First-principles data

Formula & Method & Remark & Result \\
\hline
amorphous Hf88Sr12 oxynitride with 41% N & r2SCAN with HSE06's shift & a learned potential made the glass & calculated Tauc-plot optical bandgap 3.41 eV; n at 633 nm 2.343 \\
melt-quenched amorphous Ge$_{35}$Se$_{65}$ & r2SCAN with HSE06's shift & a learned potential made the glass; this method failed a lab check: Tauc gap, between like materials & calculated Tauc-plot optical bandgap 1.35 eV \\
melt-quenched amorphous Zr$_{0.67}$Hf$_{0.33}$O$_{2}$ & r2SCAN with HSE06's shift & a learned potential made the glass & calculated Tauc-plot optical bandgap 5.19 eV; n at 633 nm 2.173 \\
melt-quenched amorphous Hf$_{0.57}$Nb$_{0.23}$Ti$_{0.2}$O$_{2.115}$ & r2SCAN with HSE06's shift & a learned potential made the glass & calculated Tauc-plot optical bandgap 4.18 eV; n at 633 nm 2.178 \\
Al$_2$O$_3$-SiO$_2$-Lu$_2$O$_3$ glass (33.3 mol% SiO$_2$ and 10 mol% Lu$_2$O$_3$, balance Al$_2$O$_3$) & r2SCAN with HSE06's shift & a learned potential made the glass & calculated Tauc-plot optical bandgap 5.93 eV; n at 633 nm 1.676 \\
melt-quenched amorphous Nb$_{0.51}$Ti$_{0.27}$Zr$_{0.22}$O$_{2.255}$ & r2SCAN with HSE06's shift & a learned potential made the glass & calculated Tauc-plot optical bandgap 4.12 eV; n at 633 nm 2.245 \\
amorphous Si58Al15B14Sr13 oxynitride with 58% N & r2SCAN with HSE06's shift & a learned potential made the glass & calculated Tauc-plot optical bandgap 4.85 eV; n at 633 nm 1.822 \\
melt-quenched amorphous Si$_{0.79}$P$_{0.11}$Li$_{0.1}$O$_{1.905}$ & r2SCAN with HSE06's shift & a learned potential made the glass & calculated Tauc-plot optical bandgap 7.57 eV; n at 633 nm 1.482 \\
melt-quenched amorphous Si$_{0.5}$Mg$_{0.27}$Al$_{0.23}$O$_{1.615}$ & r2SCAN with HSE06's shift & a learned potential made the glass & calculated Tauc-plot optical bandgap 6.19 eV; n at 633 nm 1.567 \\
melt-quenched amorphous Hf$_{0.33}$Al$_{0.3}$Y$_{0.24}$Ta$_{0.13}$O$_{1.795}$ & r2SCAN with HSE06's shift & a learned potential made the glass & calculated Tauc-plot optical bandgap 5.14 eV; n at 633 nm 1.963 \\
melt-quenched amorphous SiCaO$_{x}$N$_{y}$ (Si:Ca = 69:31, O:N = 42:58) & r2SCAN with HSE06's shift & a learned potential made the glass & calculated Tauc-plot optical bandgap 4.82 eV; n at 633 nm 1.864 \\
melt-quenched amorphous As$_{11}$Ge$_{46}$S$_{12}$Se$_{31}$ & r2SCAN with HSE06's shift & a learned potential made the glass; this method failed a lab check: Tauc gap, between like materials & calculated Tauc-plot optical bandgap 0.888 eV \\
Nb$_2$O$_5$-ZrO$_2$-Ta$_2$O$_5$ glass (43.5 mol% Nb$_2$O$_5$ and 9.2 mol% Ta$_2$O$_5$, balance ZrO$_2$) & r2SCAN with HSE06's shift & a learned potential made the glass & calculated Tauc-plot optical bandgap 4.36 eV; n at 633 nm 2.136 \\
melt-quenched amorphous Hf$_{0.9}$Ti$_{0.1}$O$_{2}$ & r2SCAN with HSE06's shift & a learned potential made the glass & calculated Tauc-plot optical bandgap 4.32 eV; n at 633 nm 2.117 \\
melt-quenched amorphous Hf$_{0.75}$Zr$_{0.19}$Al$_{0.06}$O$_{1.97}$ & r2SCAN with HSE06's shift & a learned potential made the glass & calculated Tauc-plot optical bandgap 5.33 eV; n at 633 nm 2.104 \\
amorphous La57Zr29Hf14 oxide & r2SCAN with HSE06's shift & a learned potential made the glass & calculated Tauc-plot optical bandgap 5.22 eV; n at 633 nm 2.091 \\
melt-quenched amorphous Si$_{0.58}$B$_{0.28}$Li$_{0.14}$O$_{1.65}$ & r2SCAN with HSE06's shift & a learned potential made the glass & calculated Tauc-plot optical bandgap 7.52 eV; n at 633 nm 1.466 \\
melt-quenched amorphous Ta$_{0.84}$Si$_{0.16}$O$_{2.42}$ & r2SCAN with HSE06's shift & a learned potential made the glass & calculated Tauc-plot optical bandgap 4.80 eV; n at 633 nm 1.947 \\
amorphous Hf71Al16Ta8Zr5 oxide & r2SCAN with HSE06's shift & a learned potential made the glass & calculated Tauc-plot optical bandgap 5.09 eV; n at 633 nm 2.075 \\
melt-quenched amorphous Si$_{0.57}$B$_{0.3}$Ca$_{0.13}$O$_{1.72}$ & r2SCAN with HSE06's shift & a learned potential made the glass & calculated Tauc-plot optical bandgap 7.10 eV; n at 633 nm 1.498 \\
amorphous Hf57Lu37Si6 oxide & r2SCAN with HSE06's shift & a learned potential made the glass & calculated Tauc-plot optical bandgap 5.56 eV; n at 633 nm 2.004 \\
melt-quenched amorphous Al$_{0.66}$Mg$_{0.25}$Y$_{0.09}$O$_{1.375}$ & r2SCAN with HSE06's shift & a learned potential made the glass & calculated Tauc-plot optical bandgap 5.32 eV; n at 633 nm 1.702 \\
amorphous Si66Al22Y12 oxynitride with 54% N & r2SCAN with HSE06's shift & a learned potential made the glass & calculated Tauc-plot optical bandgap 4.66 eV; n at 633 nm 1.897 \\
melt-quenched amorphous As$_{15}$Ge$_{9}$S$_{20}$Te$_{56}$ & r2SCAN with HSE06's shift & a learned potential made the glass; this method failed a lab check: Tauc gap, between like materials & calculated Tauc-plot optical bandgap 0.774 eV \\